r2SCAN+rVV10 gives PbO (space group Ibam) a G of 15 GPa and a Young's modulus of 38 GPa.
r²SCAN predicts that InO4Zn2 (space group P2/m, No. 10) has a magnetic moment of 0.00 μB per atom.
r²SCAN gives As4BaFe4La (space group P4/mmm, No. 123) a largest local moment of 2.82 μ_B, a μ_0M_s of 0.00 T, an absolute value of the spin polarization at EF of 0.00 % and an energy of the lowest non-ferromagnetic order relative to the ferromagnetic state of -137 meV per magnetic atom.
r²SCAN predicts that Mn11Pd21 (space group P4/mmm, No. 123) has a magnetic moment of 0.66 μB per atom.
r2SCAN0 predicts that AlF6Li3 (space group R3, No. 146) has a calculated band gap Eg of 12.49 eV.
r2SCAN+U gives Ba3O7V2 (space group I4/mmm, No. 139) a calculated band gap Eg of 0.72 eV.
r2SCAN+DMFT at 600 K with a fixed double counting gives CoCrSi2Y (space group P4/nmm, No. 129) (double counting: fixed, bands: r2scan, kelvin: 600) a proportion of states on the magnetic ions at the poorer edge of the DMFT band gap, defined as 0 if the gap is absent or set by a broad band of 0.00 %.
HSE predicts that CsSrSb (space group P4/nmm) has a calculated smallest direct gap of 2.06 eV.
r²SCAN predicts that Nb3Mn3ZnSi2 (space group Pnma) has a volume of 14.9 Å3/atom.
r2SCAN+U predicts that TlFeO(CO3) (space group P21/c) has a D_calc of 5.92 g/cc and a decomposition energy (negative if stable) of 37 meV atom⁻¹.
r2SCAN+U predicts that F21FeMn3Re3 (space group Cc, No. 9) has a magnetic moment of 0.00 μB per atom.
r2SCAN+rVV10 predicts that Ag2O2Te (space group R-3m, No. 166) has a magnetic moment of 0.00 μB per atom.